formula  space group  case  theory  remark  electron effective mass m* [m₀]
triclinic C6H4F8N2O6  P-1, triclinic  at 2 GPa  r2SCAN+D3(BJ)  doubtful  6.59
trigonal Zn5CdSe4Te2  P31m, trigonal  -1.6% biaxial strain in the (0001) plane  PBEsol  -  0.09
orthorhombic C2H3N5O2  P212121, orthorhombic  -  HSE06+D3(BJ)  doubtful  7.16
tetragonal GaCdZnLiSe4  I-4, tetragonal  +2.25% biaxial strain in the (110) plane  r2SCAN  -  0.17